Computed values

SiO2 on Si0.75Ge0.25(001) strained to Si, Si dangling bond (backed by two Si and one Ge, a centre of the Pb family) near the interface, 0.9 Å into the Si0.75Ge0.25 from interface 1, total charge 0, reaction: Si-F + H2O → Si-OH + HF / r2SCAN meta-GGA (remark: one path at one site in one model; not checked against measurements) / energy of the transition state with respect to a lone neutral passivated site and a free H₂O molecule: 0.86 eV / final-state energy minus the summed energies of the separate neutral passivated site and gas-phase H₂O molecule: -0.09 eV
a Si dangling bond (backed by two O and one Si) near the interface of SiO2 on Si(110), 1.4 Å into the amorphous SiO2 from interface 1, total charge 0, reaction: Si-Cl + H2O → Si-OH + HCl / HSE06 hybrid DFT (remark: one path at one site in one model; a higher saddle may be missing; not checked against measurements) / energy of the transition state with respect to a lone neutral passivated site and a free H₂O molecule: 1.02 eV
Si DB backed by three Si atoms near the Si(001)/Al₂O₃ interface, 0.5 Å into the Si from interface 2, the lower (001) face of Si against Al2O3, total charge 0, reaction: Si-H + H2O → Si-OH + H2 / r²SCAN+rVV10 (remark: one path at one site in one model; not checked against measurements) / energy of the transition state with respect to a lone neutral passivated site and a free H₂O molecule: 1.16 eV / final-state energy minus the summed energies of the separate neutral passivated site and gas-phase H₂O molecule: -0.99 eV
Ga dangling bond back-bonded to three N atoms near the interface of SiO₂ on the polar faces of GaN, 0.7 Å into the GaN from interface 1, the Ga face, (0001), of GaN against SiO2, total charge 0, reaction: among the atoms of Ga-F + H2O, a step that breaks Ga-O, Ga-F and O-H and forms Ga-O, Ga-O and F-H / r²SCAN+rVV10 (remark: one path at one site in one model; a more direct path may be much lower; an end point may not be fully relaxed; may include a change elsewhere in the stack; not checked against measurements) / energy of the transition state with respect to a lone neutral passivated site and a free H₂O molecule: -0.38 eV